| crystal | symmetry | method | result |
|---|---|---|---|
| As$_{2}$Cd$_{4}$GaInS$_{4}$ | Cm | HSE06 | theoretical direct band gap 1.18 eV; theoretical E$_{gap}$ with SO coupling 1.15 eV |
| SrPb4Se5 | I4/mmm | HSE06 | theoretical direct band gap 1.20 eV |
| InGa7Se11 | P1 | r²SCAN+rVV10 | theoretical direct band gap 1.89 eV |
| Mg$_{2}$O$_{8}$Ti$_{3}$ | P$\bar{1}$ | PBE0 | theoretical direct band gap 5.78 eV; mass per unit volume 3.89 g/cm^3; signed distance to the hull of all other phases (positive above) 33 meV atom⁻¹ |
| normal spinel Mg2TiO4 | Fd-3m | r²SCAN+U | theoretical direct band gap 5.10 eV |
| S$_{3}$Sb$_{8}$Se$_{9}$ | P$\bar{1}$ | HSE06 | theoretical direct band gap 1.57 eV; theoretical E$_{gap}$ with SO coupling 1.42 eV |
| CaO$_{2}$Pd | C2/m | r2SCAN | theoretical direct band gap 1.90 eV |
| AsCsSiTe | P$\bar{4}$3m | HSE06 | theoretical direct band gap 2.44 eV |
| SrB2O4 | Pbcn | r²SCAN0 | theoretical direct band gap 8.00 eV; mass per unit volume 3.38 g/cm^3 |
| F$_{2}$OS | Cm | HSE06+D3 | theoretical direct band gap 7.47 eV; mass per unit volume 1.99 g/cm^3; signed distance to the hull of all other phases (positive above) 14 meV atom⁻¹ |
| Li6WNiAs4 | I222 | HSE06 | theoretical direct band gap 1.14 eV |
| LiInSeS | F-43m | HSE06 | theoretical direct band gap 1.97 eV |